r2SCAN meta-GGA run on Li5Br4Cl (space group P3m1, #156) finished: electron density-of-states effective mass = 0.54 m₀, effective density of states for electrons at room temperature = 9.9e+18 cm^-3, gap to the next-higher conduction band = 0.17 eV, effective mass of holes = 3.0 m₀, m_dh* = 3.0 m₀, N_v at room temperature = 1.3e+20 cm^-3
r2SCAN meta-GGA run on Ga2Mg4La (space group P42/mnm, #136) (remark: elastically unstable) finished: elastic stiffness constant C11 = 50.8 GPa, elastic stiffness constant C12 = 60.6 GPa, elastic stiffness constant C13 = 37.3 GPa, elastic stiffness constant C33 = 93.6 GPa, elastic stiffness constant C44 = 40.0 GPa, elastic stiffness constant C66 = 30.5 GPa
HSE06 hybrid DFT run on C14H10Br2N2 (space group P21/c) finished: computed smallest direct band-gap energy E_g,dir = 3.19 eV, computed band gap with SOC = 2.95 eV
r2SCAN meta-GGA run on HgPd (space group P213, #198) finished: closest Pd–Hg contact distance = 2.79 Å
r2SCAN meta-GGA run on Pd2EuLa (space group Amm2, #38) finished: magnetic moment at the La site = 0.06 μB, magnetic moment at the Eu site = 6.78 μB
r2SCAN meta-GGA run on Ag4BaS3 (space group Cmcm, #63) finished: average electron effective mass = 0.28 m₀
r²SCAN+rVV10 run on Sc2H2BrCl3 (space group P3m1, #156) finished: m* of holes parallel to the (001) plane = 1.9 m₀, hole effective mass along the c axis = 1.5 m₀
r²SCAN+rVV10 run on Pb2GeS4 (space group P21/c) finished: mean Bader atomic volume of lead = 25.7 Å^3, mean Bader atomic volume of germanium = 12.6 Å^3, mean Bader atomic volume of sulfur = 28.6 Å^3